DFT results

C14 Laves phase Fe$_2$Nb (space group P6$_3$/mmc) by revPBE+D3 => Nb spin moment 0.11 μB, Fe spin moment 1.22 μB